We ran PBEsol on Cu3VSTe3 [R3m] and found that its bulk modulus K is 41 GPa.

We ran r2SCAN on neutral V(Nb) in NbAuAl [P63/mmc] (36-atom cell, from the pure elements) and found that its formation energy is 0.93 eV.